Calculations on Hf4Te3Se (space group C2) with optB88-vdW (remark: doubtful: it includes the strain energy of another functional's geometry) yield an energy of mixing ΔE_mix (reference states: HfSe and HfTe, both in space group I41md) of 35.31 meV per atom.